At the PBE+D3(BJ) level, Mg3HgS2Se2 (Pmm2, No. 25) shows a computed energy gap of 1.28 eV.